Simulation summary

| crystal | space group | method | remark | result |
|---|---|---|---|---|
| RbGeI3 | Pm-3m | r2SCAN+rVV10 | - | theoretical spin-orbit-corrected direct band-gap energy 0.17 eV |
| Ga6Ba4O12S | I-43m, no. 217 | r2SCAN meta-GGA | - | magnitude of e²qQ/h at the Ga site 16.2 MHz; highest ν_NQR(Ga) 8.12 MHz; EFG tensor eigenvalue V_zz for O 7.67 ×10²¹ V/m²; O-site field-gradient asymmetry parameter 0.44; magnitude of e²qQ/h at the O site 4.75 MHz; highest ν_NQR(O) 1.38 MHz |
| MnNi14Sb | P4/mmm | r2SCAN meta-GGA | - | total magnetic moment per atom 0.76 Bohr magnetons per atom |
| AuTa4SiC2 | P-6m2, no. 187 | r2SCAN meta-GGA | metallic, and in good metals electrons carry most of the heat | Wiedemann–Franz electronic thermal conductivity at 300 K 18 W/mK; K/G 2.24; longitudinal acoustic velocity 5.14 km s⁻¹; shear sound velocity 2.72 km s⁻¹; Debye sound velocity v_D 3.04 km s⁻¹; θ_Debye 373 K; minimum lattice thermal conductivity κ_min 1.0 W/mK |